Computed values

At the hybrid DFT (HSE06) level, Rh on Si's site in 4H-SiC (P63mc) (4H polytype, charge 0, spin 1/2, on the hexagonal site of Si, about Cs symmetry, nucleus: C with 3 Si at 1.84 to 1.85 Å and 1 Rh at 2.06 Å, 2.06 Å from the atom with the most spin) shows an isotropic HFCC for ¹³C of 48.0 MHz, an axial component b of the carbon-13 hyperfine tensor (A∥ = a + 2b) of 17.1 MHz, an integrated spin magnetization in the atom's Voronoi volume of 0.187 electrons, a s contribution to the site's PAW-sphere spin magnetisation of 0.009 electrons and a p-orbital spin population in the atom's PAW sphere of 0.091 electrons.